At the r²SCAN+rVV10 level, a surface Si atom (bonded to 2 Si and Ge, and to Al of the adsorbate; level with the adsorbate-free surface's top heavy atom) beside the adsorbed product of the step Si-H* + AlMe2(OiPr) → Si-AlMe(OiPr)* + CH4 on Si0.5Ge0.5(100)-(2×1), with one H on each dimer atom (coverage 0.82 per nm²) (remark: one random arrangement of the alloy; the product may have lower forms) shows an interatomic distance between bonded Si atoms of 2.36 angstrom, a bonded Si–Ge distance of 2.47 angstrom and a silicon–aluminum bond distance to the adsorbate of 2.45 angstrom.
At the harmonic transition-state theory on RPBE//rev-vdW-DF2 level, SiHCl3* → SiCl3* + H* on Mo3Si(110), Si-terminated, 3.7 PF3 nm⁻² precoverage (surface cell area 1.35 nm²) (remark: any barrier to entering the layer is left out; may be too fast, as any rise to the separated fragments isn't counted) shows a common logarithm of the reaction probability per surface collision from the gas phase at 300 °C, layer blocking not included of -16.6.
At the DFT-PBEsol level, the band of the bend of OH bonded to Si (mixed with the Si-O stretch of OH bonded to Si; the lower in wavenumber of 2 such; one mode per cell) at the reacting site after the step O-HfCl3* + H2O2 → O-HfCl2(OOH)* + HCl (earlier: HfCl4 binds at O-H and loses Cl as HCl) on alpha-cristobalite SiO2 (101) surface carrying 4.9 × 10¹⁴ single silanols/cm² (cell area 1.6 nm²) (remark: not checked against measurements; the product may have lower forms; rough, from few k-points) shows an in-plane IR intensity per cell (x + y) of 11 km/mol.
According to DFT-r2SCAN, an O atom (bonded to 2 In and 2 Zn; 3.15 Å from the defect) at interstitial H (charge -1; as H on metal; nearest metals In at 1.8 Å, In at 1.9 Å, Zn at 2.9 Å, In at 3.0 Å and In at 3.2 Å) in amorphous In-Zn oxide (In:Zn = 2:1) (remark: such values missed their lab check; a learned potential made the glass; usually not the lowest form at this charge) has a ¹⁷O quadrupolar coupling constant C_Q of -2.30 MHz and a η_Q of 0.28.
According to DFT-PBEsol, the band of the symmetric N-H stretch of weakly hydrogen-bonded NH2 bonded to Si (5 modes per cell) at the reacting site after the step N-H* + MoF6 → N-MoF5* + HF on β-Si3N4(0001) with 6.0 NH2/nm² and 6.0 NH/nm² (cell area 1.5 nm²) (remark: such values missed their lab check in r2SCAN+rVV10; other bonds also changed, which the equation doesn't show; the product may have lower forms) has a mean harmonic wavenumber weighted by IR intensity of 3406 cm-1.
At the r²SCAN+rVV10//rev-vdW-DF2 level, Ni(dmap)2 adsorbed on Ni/Si-terminated NiSi(111) precovered with 2.6 N(CH3)2 per nm² (1.54 nm² cell, dmap: 1-dimethylamino-2-propoxide) (remark: the same calculation in rev-vdW-DF2 missed its lab check on clean surfaces; the layer rearranges into a higher form than its reference, and a lower one may exist) shows an adsorption energy, with more negative values meaning stronger binding of -2.84 eV.
According to HSE06 on r²SCAN geometries, a Ga atom (bonded to 4 O; 3.11 Å from the defect) at an O vacancy with one H 3.0 Å away (charge -1; as H on metal; the missing O was bonded to 1 In and 2 Zn; the metals nearest to the vacant site are In at 1.5 Å, Zn at 1.7 Å, Zn at 2.6 Å, Ga at 3.1 Å and Zn at 3.1 Å) in a-In–Ga–Zn–O with cation ratio In:Ga:Zn = 1:1:4 (remark: such values missed their lab check; a learned potential made the glass; metals trap two of the electrons, and in HSE06 such forms are almost never as stable as charge +1) has a gallium-71 quadrupolar coupling C_Q of 23.0 MHz.
At the DFT-HSE06 level, H_i near the interface of In0.5Ga0.5As grown pseudomorphically on InP(001) (3.1 Å into In0.5Ga0.5As from interface 1, charge +1 configuration bonded to 1 As, charge -1 configuration bonded to 1 Ga) (remark: one site in one model; one charge is only metastable; this method missed its lab check) shows a thermodynamic charge transition level ε(+1/0) referenced to the In0.5Ga0.5As valence band maximum of 1.10 eV, a (+1/0) charge transition level below the CBM of In0.5Ga0.5As of -0.59 eV, a thermodynamic charge transition level ε(+1/0) referenced to the InP valence band maximum of 1.57 eV and a (+1/0) charge transition level below the CBM of InP of -0.25 eV.
According to DFT-r2SCAN, the cubic rhodium silicide (110) surface (P213, cubic) (B20 structure, 16.6 Å slab, relaxed in the 1×1 cell, cut between atomic planes 0.44 Å apart, with Si outermost on both sides, for the outermost Si atom) has a vertical shift from the bulk lattice site (positive towards the vacuum) of -0.13 angstrom, a lateral displacement relative to the bulk-terminated position of 0.12 angstrom, a partial charge from Bader analysis of 0.60 e and a shortest Si-Rh interatomic distance of 2.388 angstrom.
At the DFT-HSE06 level, the Al_Ga-Ti_Ga complex in beta-gallium oxide (charge 0, spin 1/2, on the Ga site with 6 O at a mean 2.00 Å and the Ga site with 6 O at a mean 2.00 Å, about C1 symmetry, nucleus: O with 2 Ga at 1.82 to 1.93 Å and 1 Ti at 2.01 Å, 2.01 Å from the atom with the most spin) (remark: the sign means little, as η is near 1) shows a ¹⁷O nuclear quadrupole coupling e²Qq/h of -3.87 MHz and a quadrupolar asymmetry parameter η_Q of 0.91.
According to RPBE, O diffusion along the coincidence interface of Mo(110) with N-terminated WC-type TaN(0001) (matched at 15:14 surface cells, rotated by 0.4°, TaN strained by 1.4% and -0.7%) (remark: the same calculation in r2SCAN missed its lab check; an idealized interface; metastable, as the host can rebuild around the defect; the path in the bulk is nearly flat, and its top is unsure) has an activation energy difference relative to bulk diffusion, along the easiest direction of 1.56 eV and an activation energy in the easiest direction minus the bulk value, plus the segregation energy of -0.51 eV.
According to ωB97M-V/C-PCM//B3LYP-D4 with no outer waters, the solution equilibrium [Hf(OH)6]^2- + C3H6O3 <=> [Hf(C3H4O3)(OH)4]^2- + 2 H2O with water as the solvent (ligand, in any protonation state: L-lactate) (remark: not checked against measurements, and ωB97M-V/SMD's mean absolute error on binding constants is 9.3 log units) has a log K_eq at 25 °C of 15.6.
At the LAK with a full core hole on r²SCAN geometries level, an O atom (neighbours Ga at 1.90 Å (which has 4 O), Zn at 1.96 Å (4 O), Zn at 2.02 Å (4 O), In at 2.42 Å (5 O)) in amorphous In-Ga-Zn oxide (In:Ga:Zn = 2:1:2) (defect-free, quenched sample 7, 1 eV broadening, energy scale calibrated to ZnO's measured peak) (remark: such values missed their lab check; a learned potential made the glass) shows a photon energy at which the O K-edge absorption cross section first reaches 0.25 Mb of 531.98 eV, a center of gravity of the O K-edge absorption from 528 to 548 eV of 538.52 eV, an O K-edge NEXAFS peak position (1st of 4) of 534.3 eV, an O K-edge photoabsorption peak location (no. 2 of 4) of 537.8 eV, an energy position of peak 3 of 4 in the O K-edge absorption spectrum of 544.9 eV and an O K-edge XANES peak energy (peak 4 of 4) of 547.5 eV.
According to RPBE on rescaled rev-vdW-DF2 geometries, substitutional As at a lattice site 1.7 Å below the ferromagnetic Ni(100) surface (remark: the same calculation in rev-vdW-DF2 missed its lab check on pure metals) has a substitution energy ΔE_sub (As source: AsH3 gas minus 3/2 H2, Ni sink: bulk ferromagnetic Ni) of -0.68 eV and a solute segregation energy (zero at the corresponding site 5.2 Å deep, negative where this site is more stable) of 0.12 eV.
According to rev-vdW-DF2, the reaction Ru(dmpd)2* → Ru(dmpd)* + dmpd* on Ru(10-15) precovered with 5.9 O per nm² (1.69 nm² cell, dmpd: 2,4-dimethylpentadienyl) (remark: this method missed its lab check on clean surfaces' barriers; the layer rearranges into a higher form than its reference, and a lower one may exist; the search may have missed a lower arrangement of the layer; only an estimate, as no saddle converged; it binds differently on the clean surface; DFT didn't follow the whole path; the clean surface's value is doubtful) has a ΔE_TS relative to the clean surface (gas-phase reference for both) of 2.39 eV.
At the PBE0-D3(BJ)//ωB97X-D3(BJ) level, the gas-phase ligand exchange Ru(C2H5)Cp(CO)2 + TiCl4 → RuCpCl(CO)2 + Ti(C2H5)Cl3 (remark: not checked against measurements) shows an enthalpic barrier at 298 K from infinitely separated reactants along the singlet reaction path of 128.6 kJ/mol.